Calculated properties

We ran PBE0-D3(BJ) on gaseous B(nPr)3 and found that its d(B-C), centre to ligand is 1.575 Å, its intrinsic atomic orbital (IAO) charge of the central B atom is 0.36 e and its Bader partial charge on the B centre is 1.98 e.
When gaseous B(tBu)3 is calculated with PBE0-D3(BJ), the d(B-C), centre to ligand is 1.625 Å, the intrinsic atomic orbital (IAO) charge of the central B atom is 0.33 e and the Bader partial charge on the B centre is 1.87 e.
We ran ωB97X-D3(BJ) on gaseous BMeCl⁺ (singlet, cation of: chloro(methyl)boron) and found that its d(B–C) is 1.486 Å, its d(B–Cl) is 1.610 Å and its C–B–Cl valence angle is 180 °.
When an intermediate in the gas-phase exchange of ligands between Al(CH3)2Cl and BH3 to give AlH(CH3)Cl and BH2CH3 (total spin 0, having both the existing and the new bonds) is calculated with ωB97X-D3(BJ), the r_B–C (bond formed during the reaction) is 1.70 Å and the boron-carbon bond order from Mayer analysis for the bond that the reaction forms is 0.81.
We ran ωB97X-D3(BJ) on the AlH(CH3)2 + BCl3 → AlH(CH3)Cl + BCl2CH3 ligand-exchange transition state in the gas phase (along the singlet reaction coordinate) and found that its B-C distance (forming bond) is 2.47 Å and its Mayer bond order (MBO) of the B–C bond being formed is 0.23.
When gaseous BEtCl2⁻ (doublet, anion of: dichloro(ethyl)borane) is calculated with ωB97X-D3(BJ) (remark: the ion is at best metastable), the centre-to-ligand B–C distance is 1.601 Å, the centre-to-ligand B–Cl distance is 1.879 Å, the C–B–Cl valence angle is 113 ° and the Cl–B–Cl interatomic angle is 111 °.
When the gas-phase reaction B(CH3)3 + HCOOH → B(CH3)2(OCHO) + CH4 is calculated with ωB97X-D3(BJ), the distance between the B and C atoms of the reacting bond in the first reactant is 1.58 Å, the Mayer bond index for the B-C bond that reacts in the first reactant is 1.19, the q(B) (Hirshfeld, reactant 1) is 0.20 e, the d(H–O) of the reacting bond in the second reactant is 0.97 Å and the Mayer bond order of the reacting H-O bond in the second reactant is 0.95.
We ran ωB97X-D3(BJ) on gaseous BMe2(NMe2)⁺ (doublet, cation of: (dimethylamino)dimethylborane) and found that its centre-to-ligand B–C distance is 1.555 Å, its d(B–N) is 1.512 Å, its C–B–C interatomic angle is 126 ° and its C–B–N valence angle is 117 °.
When gaseous BMe(OMe)⁺ (singlet, cation of: methoxo(methyl)boron) is calculated with ωB97X-D3(BJ), the centre-to-ligand B–C distance is 1.508 Å, the d(B–O) is 1.222 Å and the C–B–O valence angle is 180 °.
When gaseous BMe(NMe2) (name: (dimethylamido)(methyl)boron) is calculated with ωB97X-D3(BJ), the centre-to-ligand B–C distance is 1.573 Å, the d(B–N) is 1.385 Å and the C–B–N valence angle is 128 °.
We ran PBE0-D3(BJ) on gaseous [BMe2(SH)]2 and found that its d(B-C), centre to ligand is 1.590 Å, its d(B-S), centre to ligand is 2.005 Å, its intrinsic atomic orbital (IAO) charge of the central B atom is 0.07 e, its Bader partial charge on the B centre is 1.82 e and its interatomic distance between the two central atoms is 2.666 Å.
We ran ωB97X-D3(BJ) on the product complex (PC) for the ligand exchange Ti(CH3)Cl3(g) + BH3(g) → TiHCl3(g) + BH2CH3(g) (total electron spin 0) and found that its r_B–C (bond formed during the reaction) is 1.57 Å and its boron-carbon bond order from Mayer analysis for the bond that the reaction forms is 1.23.
When an intermediate of the gas-phase ligand exchange Al(CH3CH(CH3)O)(CH3)2 + BH3 → AlH(CH3CH(CH3)O)(CH3) + BH2CH3 (singlet, with both the old and the new bonds) is calculated with ωB97X-D3(BJ), the r_B–C (bond formed during the reaction) is 1.70 Å and the boron-carbon bond order from Mayer analysis for the bond that the reaction forms is 0.82.
When gaseous BMeBr⁻ (singlet, anion of: bromo(methyl)boron) is calculated with ωB97X-D3(BJ), the d(B–C) is 1.603 Å, the d(B–Br) is 2.153 Å and the Br–B–C valence angle is 102 °.
When gaseous [BEtCl2]2 is calculated with PBE0-D3(BJ), the d(B-C), centre to ligand is 1.553 Å, the d(B-Cl), centre to ligand is 1.756 Å, the intrinsic atomic orbital (IAO) charge of the central B atom is 0.23 e, the Bader partial charge on the B centre is 2.02 e and the interatomic distance between the two central atoms is 3.836 Å.
When gaseous BMe(OH)⁻ (singlet, anion of: hydroxo(methyl)boron) is calculated with ωB97X-D3(BJ), the d(B–C) is 1.612 Å, the d(B–O) is 1.410 Å and the C–B–O valence angle is 109 °.
When gaseous BMe3(OMe2) is calculated with PBE0-D3(BJ), the d(B-C), centre to ligand is 1.599 Å, the d(B-O), centre to ligand is 1.829 Å, the intrinsic atomic orbital (IAO) charge of the central B atom is 0.29 e and the Bader partial charge on the B centre is 1.99 e.
We ran ωB97X-D3(BJ) on gaseous BMe(PH3)⁺ (doublet, rearranged, cation of: methyl(phosphine)boron) (remark: a structure keeps a stray imaginary mode) and found that its d(B–C) is 1.530 Å and its d(B–P) is 1.950 Å.
We ran ωB97X-D3(BJ) on the gas-phase ligand-exchange reaction B(CH3)3 + SiH2Cl2 → BCl(CH3)2 + SiH2ClCH3 and found that its distance between the B and C atoms of the reacting bond in the first reactant is 1.58 Å, its Mayer bond index for the B-C bond that reacts in the first reactant is 1.19, its q(B) (Hirshfeld, reactant 1) is 0.20 e, its d(Si–Cl) of the reacting bond in the second reactant is 2.04 Å, its Mayer bond order of the reacting Si-Cl bond in the second reactant is 1.18 and its Hirshfeld charge on Si in the second reactant is 0.35 e.
When gaseous B(vinyl)Cl2⁻ (doublet, anion of: dichloro(vinyl)borane) is calculated with ωB97X-D3(BJ), the centre-to-ligand B–C distance is 1.475 Å, the shortest central atom–ligand distance d(B–Cl) is 1.824 Å, the maximum centre-to-ligand B–Cl distance is 1.831 Å, the C–B–Cl valence angle is 123 ° and the Cl–B–Cl interatomic angle is 114 °.
When the product complex (PC) for the ligand exchange B(CH3)3(g) + AlCl3(g) → BCl(CH3)2(g) + Al(CH3)Cl2(g) (total electron spin 0) is calculated with ωB97X-D3(BJ), the B–C distance (bond broken in the reaction) is 4.10 Å, the Mayer bond order of the reaction's scissile B–C bond is 0.00, the Al–Cl distance (bond broken in the reaction) is 2.48 Å, the Mayer bond order of the reaction's scissile Al–Cl bond is 0.41, the r_B–Cl (bond formed during the reaction) is 1.82 Å and the boron-chlorine bond order from Mayer analysis for the bond that the reaction forms is 1.04.
When an intermediate in the gas-phase exchange of ligands between Rh(CH2CHCH2)3 and BH3 to give RhH(CH2CHCH2)2 and BH2CH2CHCH2 (total spin 0, having both the existing and the new bonds) is calculated with ωB97X-D3(BJ), the r_B–C (bond formed during the reaction) is 1.62 Å and the boron-carbon bond order from Mayer analysis for the bond that the reaction forms is 0.98.
When gaseous BMe2(SiCl3) is calculated with PBE0-D3(BJ), the d(B-C), centre to ligand is 1.553 Å, the d(B-Si), centre to ligand is 2.021 Å, the intrinsic atomic orbital (IAO) charge of the central B atom is 0.11 e and the Bader partial charge on the B centre is 0.92 e.
We ran PBE0-D3(BJ) on gaseous [BMe2(NEtMe)]2 and found that its d(B-C), centre to ligand is 1.611 Å, its shortest B–N bond distance between the central atom and a ligand is 1.631 Å, its longest B-N bond length, centre to ligand is 1.638 Å, its intrinsic atomic orbital (IAO) charge of the central B atom is 0.25 e, its Bader partial charge on the B centre is 2.02 e and its interatomic distance between the two central atoms is 2.250 Å.